We ran HSE06 hybrid DFT on tetragonal Ca2 Mn1 O4 (space group I4/mmm) (remark: not the ground state) and found that its enthalpy of formation is -2.51 eV per atom.

When trigonal Nb2 S6 Sr1 (space group P-31m) is calculated with HSE06 hybrid DFT, the enthalpy of formation is -1.20 eV per atom.

When orthorhombic Bi2 Cd1 Mg1 Na1 Rb1 (space group Pmm2) is calculated with DFT-LDA, the enthalpy of formation is -0.41 eV per atom.

When rhombohedral Ag3 As2 Cs3 (space group R-3m) is calculated with r2SCAN meta-GGA, the enthalpy of formation is -0.45 eV per atom.

When tetragonal Au1 Cu1 I6 Tl2 (space group I4/mmm) is calculated with GGA-PBEsol, the enthalpy of formation is -0.42 eV per atom.

We ran HSE06 hybrid DFT on trigonal Cl6 In1 Rb1 Zn1 (space group P312) (remark: doubtful: it includes the strain energy of another functional's geometry) and found that its enthalpy of formation is -1.44 eV per atom.

When rhombohedral Fe1 La1 O6 Ti2 (space group R3) is calculated with r2SCAN meta-GGA, the enthalpy of formation is -3.02 eV per atom.

When tetragonal Cu1 Ni4 Rh5 (space group P4/mmm) is calculated with r2SCAN meta-GGA, the enthalpy of formation is 0.08 eV per atom.

We ran DFT-LDA on ZnInGaSnN4 (space group Aem2) (Cm order with 100% unlike pairs) (remark: doubtful: it includes the strain energy of another functional's geometry) and found that its enthalpy of formation is -0.32 eV per atom.

When monoclinic Ag2 Ge1 S3 Se1 Sr1 (space group P2) is calculated with r2SCAN meta-GGA, the enthalpy of formation is -0.86 eV per atom.

When monoclinic Ga4 O12 Sc1 Y3 (space group Pm) is calculated with r2SCAN+D3(BJ), the enthalpy of formation is -3.03 eV per atom.

When rhombohedral Gd1 Ge2 In4 Ni1 (space group R-3m) is calculated with GGA-PBEsol, the enthalpy of formation is -0.31 eV per atom.

We ran vdW-DF-cx on triclinic Bi2 F12 Pd1 (space group P-1) (remark: doubtful: it includes the strain energy of another functional's geometry) and found that its enthalpy of formation is -1.90 eV per atom.

When tetragonal Ag8 Ni1 (space group I4/mmm) is calculated with GGA-PBEsol, the enthalpy of formation is 0.08 eV per atom.

We ran GGA-PBEsol on ZnCuSn2O6 (space group R3) and found that its enthalpy of formation is -1.38 eV per atom.

We ran DFT-LDA on Ba6W3O14 (space group P3) (remark: doubtful: it includes the strain energy of another functional's geometry) and found that its enthalpy of formation is -2.94 eV per atom.